wurtzite CdS in P63mc
functional: r2SCAN+rVV10
magnetic moment per atom: 0.00 Bohr magnetons per atom

Mg3HgTe4 in I-42m
functional: r2SCAN+rVV10
magnetic moment per atom: 0.00 Bohr magnetons per atom

Ca3LaY2Se2S3I2 in R3m
functional: r2SCAN+rVV10
magnetic moment per atom: 0.00 Bohr magnetons per atom

Cu3Au3Sn4Si6P12 in R3m
functional: hybrid DFT (HSE06)
magnetic moment per atom: 0.00 Bohr magnetons per atom

AgPd2Al5O10H2 in R-3m
functional: DFT (r2SCAN)
magnetic moment per atom: 0.00 Bohr magnetons per atom

GaSiSb in P41212
functional: r2SCANh
magnetic moment per atom: 0.00 Bohr magnetons per atom

AgCu2TaTeSe3 in Cm
functional: DFT (r2SCAN)
magnetic moment per atom: 0.00 Bohr magnetons per atom

AgGa2AsP4 in I-42m
functional: HSE06+D3
magnetic moment per atom: 0.00 Bohr magnetons per atom

ZnAs2Cl2 in P-3m1
functional: rev-vdW-DF2
magnetic moment per atom: 0.00 Bohr magnetons per atom

Pd2As in P-62m
functional: DFT (r2SCAN)
magnetic moment per atom: 0.00 Bohr magnetons per atom

Nd3Ni2TaO9 in P21/c
functional: r2SCAN+U
remark: 4f moments left out
magnetic moment per atom: 0.00 Bohr magnetons per atom

SrNiO3 in C2/m
functional: r2SCAN+U+rVV10
magnetic moment per atom: 0.00 Bohr magnetons per atom

LiBaO in P4/nmm
functional: DFT (r2SCAN)
magnetic moment per atom: 0.00 Bohr magnetons per atom

Ni2Be5 in P6/mmm
functional: DFT (r2SCAN)
magnetic moment per atom: 0.00 Bohr magnetons per atom

PdSnSe in Pca21
functional: DFT (r2SCAN)
magnetic moment per atom: 0.00 Bohr magnetons per atom

SrZrTe2 in P63/mmc
functional: r2SCAN+rVV10
magnetic moment per atom: 0.00 Bohr magnetons per atom

GeTe2O8 in Cc
functional: r2SCAN+rVV10
magnetic moment per atom: 0.00 Bohr magnetons per atom

Ni4VO5 in I4/m
functional: r2SCAN+U
magnetic moment per atom: 0.00 Bohr magnetons per atom

Zr9S in Fddd
functional: DFT (r2SCAN)
magnetic moment per atom: 0.00 Bohr magnetons per atom

CuHgZn in Imma
functional: r2SCAN+rVV10
magnetic moment per atom: 0.00 Bohr magnetons per atom

Ti2Ta3 in R-3m
functional: r2SCAN+rVV10
magnetic moment per atom: 0.00 Bohr magnetons per atom

Zr5Sb3 in P63/mcm
functional: DFT (r2SCAN)
remark: the magnetic order is undecided
magnetic moment per atom: 0.17 Bohr magnetons per atom

HF in Cmc21
functional: r2SCAN+rVV10
magnetic moment per atom: 0.00 Bohr magnetons per atom

Fe7Ga12Al12 in Pm-3
functional: DFT (r2SCAN)
magnetic moment per atom: 0.00 Bohr magnetons per atom

BaCaN4 in C2/m
functional: DFT (LDA)
magnetic moment per atom: 0.00 Bohr magnetons per atom

Ba2SnWO6 in R-3
functional: DFT (r2SCAN)
magnetic moment per atom: 0.00 Bohr magnetons per atom

Hf2Al4C5 in R-3m
functional: r2SCAN+D4
magnetic moment per atom: 0.00 Bohr magnetons per atom

rock-salt ZrAs
functional: DFT (r2SCAN)
magnetic moment per atom: 0.00 Bohr magnetons per atom

Ni5Si3 in C2/c
functional: DFT (r2SCAN)
magnetic moment per atom: 0.00 Bohr magnetons per atom

Mg13Se7S6 in P63
functional: DFT (r2SCAN)
magnetic moment per atom: 0.00 Bohr magnetons per atom

CaMg2Bi2 in P-3m1
functional: r2SCAN+rVV10
magnetic moment per atom: 0.00 Bohr magnetons per atom

As in Cmce
functional: r2SCAN+D4
magnetic moment per atom: 0.00 Bohr magnetons per atom